Simulation summary

Calculations on N-decorated O vacancy near the interface of amorphous HfO2 on amorphous In2O3 (depth in a-HfO2 = 5.4 Å, relative to interface 1) with TASK (remark: one site in one model; a metastable level in HSE06; includes a wider rearrangement of the stack; the same calculation in HSE06 missed its lab check) yield a (+3/+2) charge transition level above the VBM of amorphous In2O3 of 1.23 eV, a (+2/+1) charge transition level above the VBM of amorphous In2O3 of 0.79 eV and a (+1/0) charge transition level above the VBM of amorphous In2O3 of 1.58 eV.